Q: What does PBEsol on rescaled r²SCAN geometries give for the Ni-O pair (Ni on Cu's site and interstitial O) in cubic copper [Fm-3m] (108-site supercell) (remark: not checked against measurements)?
A: The binding energy (of the most stable configuration found, positive if they attract) is 0.076 eV.